{"formula": "Li2TlCl3 (010)", "sg": "Immm, #71", "case": "t_film = 10.2 Å", "xc": "r²SCAN+SOC", "ionisation energy [eV]": 6.91}
{"formula": "LuBiO4 (001)", "sg": "P2/c, #13", "case": "t_film = 10.8 Å", "xc": "r²SCAN+SOC", "ionisation energy [eV]": 7.60}